Simulation summary

Calculations on the palladium oxide PdO2 (P-3m1, no. 164) with r²SCAN+rVV10 yield a m* of holes parallel to the (001) plane of 2.9 m_0 and a c-axis hole effective mass of 4.6 m_0.

With r²SCAN+U, we obtain for Rb2V4O9 (P42/m) a rubidium 4p occupation number per atom of 6.0, an occupied Rb 4p band center relative to the valence band maximum of -10.63 eV, a vanadium 3d occupation number per atom of 3.1, an occupied V 3d band center relative to the valence band maximum of -3.44 eV, an oxygen 2p occupation number per atom of 4.9 and an occupied O 2p band center relative to the valence band maximum of -3.91 eV.

Calculations on YZr2Ga9 intermetallic (P4/mmm, no. 123) with r2SCAN meta-GGA yield a first-neighbor distance r(Ga–Ga) of 2.88 Å, a shortest Zr–Ga distance of 2.88 Å and a shortest Y–Ga distance of 2.93 Å.

Calculations on the potassium cerium plutonium selenide K3Ce2PuSe6 (C2/m, no. 12) with r²SCAN+rVV10 yield a cerium site moment of 1.02 μ_B and a plutonium site moment of 4.83 μ_B.

With r2SCAN meta-GGA, we obtain for B3 Ca1 N6 Sr4 (Im-3m, no. 229) a density of states at the Fermi level of 0.48 per eV per atom.

Calculations on RbBaAs (Pnma) with r²SCAN+rVV10 yield a formation energy from the elements of -1.00 eV per atom.

With r2SCAN meta-GGA, we obtain for SrAg3Au intermetallic (Cmcm, no. 63) a formation energy from the elements of -0.28 eV per atom.

Calculations on Sr2Ni2Ga3 intermetallic (C2/m, no. 12) with r2SCAN meta-GGA yield a density of states at the Fermi level of 0.43 per eV per atom.

With r2SCAN meta-GGA, we obtain for Zr5Rh3 intermetallic (P63/mcm, no. 193) an absorption cross section per particle volume (C_abs/V) for a small sphere immersed in water, 400 to 700 nm of 12 μm²/μm³ and an absorption cross section per particle volume (C_abs/V) for a small sphere immersed in water, 700 to 1350 nm of 4.1 μm²/μm³.

With r2SCAN meta-GGA, we obtain for TiNb3Ga4 (Pmn21) a mean atomic volume of 16.2 A^3/atom.

With r²SCAN+rVV10, we obtain for C18H12CuKN2O2 (P-1) a formation energy relative to the convex hull of 196 meV/atom, a cohesive energy of 5.34 eV per atom and a theoretical density of 1.78 g/cm3.

With r2SCAN meta-GGA, we obtain for LaCuZn (Pmma) a real part of the relative permittivity at 633 nm of -12 and an imaginary relative permittivity (2nk) at 633 nm of 11.